Simulation summary

Q: What does r2SCAN meta-GGA give for Ca₂PdCuAl₄ (Amm2, no. 38)?
A: The formation energy per atom is -0.54 eV/atom.

Task: estimate the HSE06 hybrid DFT result for Na6OSI2 (Fm-3m).
Answer: formation energy per atom -1.30 eV/atom

Task: estimate the optPBE-vdW result for Rb₂Mg₂SbBi (P4mm, no. 99).
Answer: formation energy per atom -0.59 eV/atom

Q: What does SCAN+rVV10 give for Ti₃Te (Pm3̄n, no. 223)?
A: The formation energy per atom is -0.42 eV/atom.